Calculated properties

LAK with a full core hole on r2SCAN geometries gives an O atom (neighbours In at 2.11 Å (which has 6 O), In at 2.20 Å (5 O), In at 2.24 Å (5 O), In at 2.29 Å (6 O)) in amorphous In-Ga oxide (In:Ga = 1:2) (defect-free, quenched sample 2, 1 eV broadening, energy scale calibrated to ZnO's measured peak) (remark: not checked against measurements; a learned potential made the glass) an O K-edge absorption cross section at the 1st of 4 peaks of 0.98 Mb, an absolute height of the 2nd of 4 peaks in the oxygen K-edge absorption spectrum of 0.68 Mb, an absolute height of the 3rd of 4 oxygen K-edge absorption peaks of 0.72 Mb and an O K-edge absorption cross section at the 4th of 4 peaks of 0.39 Mb.
r2SCAN with a full core hole gives an O atom (neighbours Ga at 1.96 Å (which has 4 O), In at 2.21 Å (5 O), In at 2.21 Å (5 O), In at 2.23 Å (6 O)) in amorphous InGaZnO4 of low density (5.53 g/cm³) (defect-free, quenched sample 8, 1 eV broadening, energy scale calibrated to ZnO's measured peak) (remark: not checked against measurements; a learned potential made the glass) an O K-edge absorption cross section at the 1st of 3 peaks of 1.19 Mb, an absolute height of the 2nd of 3 peaks in the oxygen K-edge absorption spectrum of 0.80 Mb and an absolute height of the 3rd of 3 oxygen K-edge absorption peaks of 0.40 Mb.
LAK with a full core hole on r2SCAN geometries predicts that an O atom (neighbours Zn at 1.90 Å (which has 3 O), Zn at 1.95 Å (4 O), Zn at 1.98 Å (4 O), Zn at 2.09 Å (4 O); 2.61 Å from the defect) at an O vacancy (charge +2; the missing O was bonded to 2 In and 2 Zn; nearest metals Zn at 2.1 Å, In at 2.2 Å, In at 2.6 Å, Zn at 2.8 Å and Zn at 3.1 Å) in amorphous In-Ga-Zn oxide (In:Ga:Zn = 5:1:6) (1 eV broadening, energy scale calibrated to ZnO's measured peak) (remark: not checked against measurements; a learned potential made the glass) has an O K-edge absorption cross section at the 1st of 3 peaks of 1.09 Mb, an absolute height of the 2nd of 3 peaks in the oxygen K-edge absorption spectrum of 0.72 Mb and an absolute height of the 3rd of 3 oxygen K-edge absorption peaks of 0.37 Mb.
LAK with a full core hole on r2SCAN geometries gives an O atom (neighbours Zn at 2.00 Å (which has 5 O), In at 2.09 Å (6 O), In at 2.12 Å (6 O); 2.66 Å from the defect) at an O vacancy (charge +2; the missing O was bonded to 4 In; nearest metals In at 2.0 Å, In at 2.5 Å, In at 2.9 Å, In at 3.0 Å and Zn at 3.2 Å) in a-InZnO (In:Zn = 5:1) (1 eV broadening, energy scale calibrated to ZnO's measured peak) (remark: not checked against measurements; a learned potential made the glass; includes a lasting rearrangement of the glass) an O K-edge absorption cross section at the 1st of 2 peaks of 0.86 Mb and an absolute height of the 2nd of 2 peaks in the oxygen K-edge absorption spectrum of 0.65 Mb.
LAK with a full core hole on r2SCAN geometries predicts that an O atom (of a hydroxyl; neighbours Ga at 1.87 Å (which has 4 O), Ga at 1.89 Å (5 O); H at 1.016 Å; 1.02 Å from the defect) at interstitial H (charge +1; as a hydroxyl; nearest metals Ga at 2.3 Å, Ga at 2.6 Å, In at 2.7 Å, Ga at 2.8 Å and In at 3.0 Å) in amorphous In-Ga-Zn-O (In:Ga:Zn = 1:2:1) (1 eV broadening, energy scale calibrated to ZnO's measured peak) (remark: not checked against measurements; a learned potential made the glass) has an O K-edge absorption cross section at the 1st of 3 peaks of 1.39 Mb, an absolute height of the 2nd of 3 peaks in the oxygen K-edge absorption spectrum of 1.28 Mb and an absolute height of the 3rd of 3 oxygen K-edge absorption peaks of 0.38 Mb.
r2SCAN with half a core hole predicts that an O atom (of a hydroxyl; neighbours In at 2.19 Å (which has 6 O), In at 2.20 Å (6 O), In at 2.32 Å (5 O); H at 1.005 Å; 1.01 Å from the defect) at interstitial H (charge +1; as a hydroxyl; nearest metals Ga at 2.6 Å, Zn at 2.6 Å, In at 2.7 Å, In at 2.7 Å and In at 2.7 Å) in amorphous In-Ga-Zn-O (In:Ga:Zn = 2:3:1) (1 eV broadening, energy scale calibrated to ZnO's measured peak) (remark: not checked against measurements; a learned potential made the glass; the structure isn't a minimum in HSE06; includes a lasting rearrangement of the glass) has an O K-edge absorption cross section at the 1st of 2 peaks of 0.59 Mb and an absolute height of the 2nd of 2 peaks in the oxygen K-edge absorption spectrum of 1.33 Mb.
r2SCAN with a full core hole predicts that an O atom (neighbours Ga at 1.86 Å (which has 3 O), In at 2.06 Å (5 O), In at 2.11 Å (5 O); 2.39 Å from the defect) at an O vacancy (charge 0; the missing O was bonded to 2 In and 1 Ga; nearest metals Ga at 1.6 Å, In at 1.9 Å, In at 2.6 Å, Ga at 3.1 Å and In at 3.6 Å) in a-InGaO (In:Ga = 2:1) (1 eV broadening, energy scale calibrated to ZnO's measured peak) (remark: not checked against measurements; a learned potential made the glass) has an O K-edge absorption cross section at the 1st of 3 peaks of 0.81 Mb, an absolute height of the 2nd of 3 peaks in the oxygen K-edge absorption spectrum of 0.89 Mb and an absolute height of the 3rd of 3 oxygen K-edge absorption peaks of 0.40 Mb.
r2SCAN with a full core hole gives an O atom (neighbours Zn at 1.93 Å (which has 4 O), Zn at 1.93 Å (4 O), In at 2.02 Å (4 O)) in a-InZnO (In:Zn = 1:3) (defect-free, quenched sample 6, 1 eV broadening, energy scale calibrated to ZnO's measured peak) (remark: not checked against measurements; a learned potential made the glass) an O K-edge absorption cross section at the 1st of 2 peaks of 1.04 Mb and an absolute height of the 2nd of 2 peaks in the oxygen K-edge absorption spectrum of 0.41 Mb.
LAK with a full core hole on r2SCAN geometries predicts that an O atom (neighbours In at 2.01 Å (which has 4 O), In at 2.11 Å (6 O), In at 2.13 Å (6 O)) in amorphous In-Ga-Zn-O (In:Ga:Zn = 2:1:1) (defect-free, quenched sample 7, 1 eV broadening, energy scale calibrated to ZnO's measured peak) (remark: not checked against measurements; a learned potential made the glass) has an O K-edge absorption cross section at the 1st of 4 peaks of 0.94 Mb, an absolute height of the 2nd of 4 peaks in the oxygen K-edge absorption spectrum of 0.60 Mb, an absolute height of the 3rd of 4 oxygen K-edge absorption peaks of 0.75 Mb and an O K-edge absorption cross section at the 4th of 4 peaks of 0.42 Mb.
r2SCAN with half a core hole gives an O atom (neighbours Zn at 1.95 Å (which has 4 O), Zn at 1.98 Å (4 O), In at 2.09 Å (5 O), In at 2.21 Å (5 O)) in a-InZnO (In:Zn = 1:2) (defect-free, quenched sample 3, 1 eV broadening, energy scale calibrated to ZnO's measured peak) (remark: not checked against measurements; a learned potential made the glass) an O K-edge absorption cross section at the 1st of 3 peaks of 0.75 Mb, an absolute height of the 2nd of 3 peaks in the oxygen K-edge absorption spectrum of 1.03 Mb and an absolute height of the 3rd of 3 oxygen K-edge absorption peaks of 0.48 Mb.
LAK with a full core hole on r2SCAN geometries gives an O atom (neighbours Ga at 1.82 Å (which has 4 O), Ga at 1.83 Å (4 O), Zn at 2.11 Å (5 O); 2.65 Å from the defect) at an O vacancy (charge +2; the missing O was bonded to 3 Ga; nearest metals Ga at 2.3 Å, Ga at 2.3 Å, Ga at 2.6 Å, Ga at 2.8 Å and Ga at 3.5 Å) in a-GaZnO (Ga:Zn = 5:1) (1 eV broadening, energy scale calibrated to ZnO's measured peak) (remark: not checked against measurements; a learned potential made the glass) an O K-edge absorption cross section at the 1st of 2 peaks of 0.97 Mb and an absolute height of the 2nd of 2 peaks in the oxygen K-edge absorption spectrum of 0.53 Mb.
r2SCAN with half a core hole gives an O atom (neighbours Zn at 2.07 Å (which has 4 O), In at 2.11 Å (4 O), In at 2.12 Å (4 O), Zn at 2.23 Å (4 O); 2.32 Å from the defect) at an O vacancy (charge +2; the missing O was bonded to 3 In and 1 Zn; nearest metals In at 2.3 Å, In at 2.4 Å, In at 2.7 Å, Zn at 2.8 Å and Zn at 3.2 Å) in a-InZnO (In:Zn = 1:5) (1 eV broadening, energy scale calibrated to ZnO's measured peak) (remark: not checked against measurements; a learned potential made the glass) an O K-edge absorption cross section at the 1st of 3 peaks of 1.15 Mb, an absolute height of the 2nd of 3 peaks in the oxygen K-edge absorption spectrum of 1.08 Mb and an absolute height of the 3rd of 3 oxygen K-edge absorption peaks of 0.47 Mb.